Computed values

Calculations on LaBa2Cu3O7 [Pmmm] with DFT (PBEsol) (remark: doubtful) yield an electronic DOS in a window of about ±0.4 eV centered on the Fermi energy of 0.361 states/eV per atom. With DFT (PBE), we obtain for Co2 Ge1 Ni2 Si3 [Pm, no. 6] a heat of formation of -0.4 eV atom⁻¹. With DFT (PBEsol), we obtain for SrMnSi [P4/nmm] a magnetic moment per atom of 0.7 Bohr magnetons per atom. Calculations on a two-dimensional crystal of Mo2 S5 Se3 W2 with GFN1-xTB (tight binding) yield a calculated min. direct gap of 1.728 eV. Calculations on a two-dimensional crystal of ordered MoSe1.75S0.25 with DFT (PBEsol) (remark: doubtful) yield an IP of 5.3 eV. Calculations on Hg3 S1 Se2 [P-3m1, no. 164] with PET-MAD-S 1.6 (machine-learned potential) yield a V/N of 23 Å3/atom. Calculations on Cl2 I1 K3 [P-6m2, no. 187] with DFT (PBE) yield a CBM effective mass of 0.44 m₀. Calculations on Mg2 O3 Zn1 [P-3m1, no. 164] (+1% biaxial strain in the (11-20) plane) with GW (G₀W₀@PBE) yield a calculated E_gap of 4.9 eV.